Simulation summary

With r²SCAN, we obtain for a N-for-O substitution (N_O) in anatase TiO2 (I41/amd) (net spin 2 μB at charge +3 and 1 μB at charge +2, in a metastable form at charge +2) (remark: one charge is never the lowest (negative U)) a configuration-coordinate difference ΔQ between the q = +3 and q = +2 equilibrium geometries of 2.39 amu^½ Å and a largest atomic displacement between the +3 and +2 charge states of 0.32 angstrom.